DFT results

cubic double perovskite Cs2AgSbI6 | r2SCAN meta-GGA | optical dielectric constant calculated with r2SCAN 6.78
CsAlAs2 in P42/mnm | r²SCAN+rVV10 | mass density 4.37 g/cm^3 | energy above the convex hull of competing phases 14 meV atom⁻¹ | cohesive energy of the solid 3.29 eV per atom
KPt(CN)3 in C2 | r2SCAN meta-GGA | mass density 3.31 g/cm^3 | energy above the convex hull of competing phases 77 meV atom⁻¹ | cohesive energy of the solid 5.58 eV per atom
α-LiGaO2 | r2SCAN meta-GGA | mass density 5.13 g/cm^3 | energy above the convex hull of competing phases 38 meV atom⁻¹ | cohesive energy of the solid 4.70 eV per atom [measured: LiGaO2 (orthorhombic, Pna21): density = 4.17 g/cm³ (single crystal)]
Heusler ScNi2In | DFT (PBEsol) | ρ(300 K) 14.1 μΩ cm
IrTe6Cl3 in R-3c | r²SCAN+D4 | electron DOS mass 1.87 m₀ | minimum CB to CB+1 separation ΔE_min around the CBM 0.00 eV | electron effective mass in the lightest direction 0.35 m₀ | heaviest principal electron mass 1.36 m₀ | energy separation to the next conduction band at the CBM 0.36 eV | DOS effective mass m_d* for holes 1.24 m₀
Cs2KWO3F3 in R3m | at 0 K, r²SCAN | maximum clamped Pockels coefficient r^S 1.19 pm/V | n³r^S in the optimum orientation 4.6 pm/V | highest ratio of constant-strain n³r to relative permittivity along the field 0.71 pm/V
CaCl2 in Pa-3 | r2SCAN meta-GGA | ε_∞ 2.86 | lowest zone-center optical phonon frequency 17 cm⁻¹ | highest zone-centre phonon wavenumber with the longitudinal-optical (LO) correction 310 cm⁻¹ | width of the negative-permittivity region between 30 and 330 cm⁻¹ 113 cm⁻¹
LaSiI in P-3m1 | r2SCAN meta-GGA | mass density 5.13 g/cm^3 | energy above the convex hull of competing phases -25 meV atom⁻¹ | cohesive energy of the solid 4.56 eV per atom | DOS at E_F 0.30 per eV per atom
HfZr3OBr4 in R3m | r²SCAN+rVV10 | cell volume per atom 23.0 Å³/atom
stannite-type Cu2CoSiS4 | r2SCAN meta-GGA | magnetization M 0.00 μB per atom
Sc2Re3Al in P63/mmc | r2SCAN meta-GGA | magnetization M 0.00 μB per atom